a-SiO2 after densification, one N2 molecule, saddle point at a single cell's diffusion bottleneck, in an Si8O8 ring, centered 1.95 Å from the closest atom of the guest-free glass, closest contact d(N–O) = 2.39 Å by r2SCAN+rVV10 (remark: the glass is a bond-switching model) → net Bader charge on the molecule -0.03 e, guest molecule bond length 1.112 Å, largest atomic displacement u_max (glass atoms only) 0.53 Å, glass-network distortion energy ΔE_dist 0.53 eV
organosilicate glass (SiCOH) with CH3/Si = 1/3 (Si30C10O55H30 model), one HF molecule, guest at the saddle point, in the migration bottleneck of one glass model, centred 1.83 Å from the nearest atom before gas insertion, tightest contact F to H 2.10 Å by r2SCAN+rVV10 (remark: the glass is a bond-switching model; the gas only turns or shifts at the saddle; a lower path may be missing) → net Bader charge on the molecule -0.01 e, guest molecule bond length 0.935 Å, largest atomic displacement u_max (glass atoms only) 0.50 Å, glass-network distortion energy ΔE_dist 0.10 eV
a-C:H (36 at.% H, C96H54), one CO molecule, guest at the saddle point, in the migration bottleneck of one glass model, centred 1.75 Å from the nearest atom before gas insertion, tightest contact O to H 1.78 Å by r2SCAN+rVV10 (remark: the glass is a bond-switching model; for the intact gas, which may also react with the glass) → net Bader charge on the molecule -0.16 e, guest molecule bond length 1.157 Å, largest atomic displacement u_max (glass atoms only) 0.54 Å, glass-network distortion energy ΔE_dist 0.48 eV
porous organosilicate glass (SiCOH) with two methyl groups to three Si (modelled as Si27C18O45H54), one CO molecule, at one cell's lowest site, centred 2.65 Å from the nearest atom of the undisturbed glass, closest contact O to H 2.78 Å, at rest by r2SCAN+rVV10 (remark: the glass is a bond-switching model) → net Bader charge on the molecule 0.00 e, guest molecule bond length 1.136 Å, largest atomic displacement u_max (glass atoms only) 0.23 Å, glass-network distortion energy ΔE_dist 0.01 eV
P2O5-SiO2 glass with an atomic ratio Si:P of 8:1 (model composition Si32P4O74), one NO molecule, static geometry at the minimum-energy site of one simulation cell, centre 3.29 Å from the closest atom of the guest-free glass, closest contact O···O = 3.08 Å by r2SCAN+rVV10 (remark: the glass is a bond-switching model; the search can miss sites where the gas takes an electron or reacts) → net Bader charge on the molecule 0.00 e, guest-to-free-molecule spin moment ratio 0.99, guest molecule bond length 1.165 Å, largest atomic displacement u_max (glass atoms only) 0.04 Å, glass-network distortion energy ΔE_dist 0.00 eV
amorphous SiOCN containing 11 atomic percent hydrogen (modeled as Si40O40N18C10H14), one CH4 molecule, at one cell's bottleneck, in a ring of 9 Si, 2 C, 4 N and 3 O atoms, centred 1.66 Å from the nearest atom of the undisturbed glass, closest contact H to H 1.79 Å, at the transition state by r2SCAN+rVV10 (remark: the glass is a bond-switching model) → net Bader charge on the molecule 0.01 e, max. bond length (molecule) 1.091 Å, largest atomic displacement u_max (glass atoms only) 1.50 Å, glass-network distortion energy ΔE_dist 0.73 eV
Si36N22C28H54 model of a-SiCN:H at 39 at% H, one NO molecule, guest at the saddle point, in the migration bottleneck of one glass model, centred 1.97 Å from the nearest atom before gas insertion, tightest contact N to H 2.09 Å by r2SCAN+rVV10 (remark: the glass is a bond-switching model; the search can miss sites where the gas takes an electron or reacts) → net Bader charge on the molecule -0.05 e, guest-to-free-molecule spin moment ratio 0.96, guest molecule bond length 1.166 Å, largest atomic displacement u_max (glass atoms only) 0.32 Å, glass-network distortion energy ΔE_dist 0.12 eV
a-Si4O5N2, one Cl2 molecule, site of lowest insertion energy in one supercell, nearest atom of the unperturbed glass 2.72 Å from its center, tightest contact Cl–O 2.82 Å, thermal motion neglected by r2SCAN+rVV10 (remark: a learned potential made the glass; for the intact gas, which may also react with the glass) → net Bader charge on the molecule 0.01 e, guest molecule bond length 1.972 Å, largest atomic displacement u_max (glass atoms only) 0.15 Å, glass-network distortion energy ΔE_dist 0.15 eV